| Crystal | Space group | Case | Theory | Result | expt. |
|---|---|---|---|---|---|
| orthorhombic indium monosulfide | - | at 3 GPa | WC | computed energy band gap 0.27 eV | InS (β, orthorhombic, Pnnm) at ambient pressure: band gap = 2.07 eV (indirect) |
| Hg2SnS3 | P-3m1 | - | WC | electronic DOS in a window of about ±0.2 eV centered on the Fermi energy 0.203 states/eV per atom | - |
| HgMgSe2 | P3m1 | at 1 GPa | DFT-PBE | volume per atom 28.2 Å³ per atom | - |
| VTiCN | R3m | +2.4% uniaxial strain along [0001], other dimensions held | WC | electronic DOS in a window of about ±0.2 eV centered on the Fermi energy 0.433 states/eV per atom; mean Fermi speed 4.079 10⁵ m/s | - |
| monoclinic ordered In₀.₇₅Ga₀.₂₅Sb | Pm, #6 | - | DFT-PBE | volume per atom 34.8 Å³ per atom | - |
| Li6SiMoO8 | Pm | +1.5% biaxial strain in the (001) plane | DFT-PBE | computed energy band gap 2.69 eV | - |
| β-SbO2 | C2/c | - | HSE06@PBE | computed energy band gap 3.34 eV | SbO2 (phase not stated): optical gap = 2.95 eV (UV spectroscopy) |
| rhombohedral YZnPO | R3̄m, #166 | - | DFT-PBEsol | E_form -1.94 eV atom⁻¹ | - |